Simulation summary

Formula  Space group  System  Functional  Remark  Largest local magnetic moment (spin contribution) [μB]
Fr2VBr6  Fm-3m  -  r²SCAN  -  1.212
potassium tetrabromoplatinate(II)  P4/mmm  Te-on-Br substitution (Te_Br), substituted fraction x = 1/16  TASK  doubtful: the result may have an error that comes from the set-up or the analysis  0.404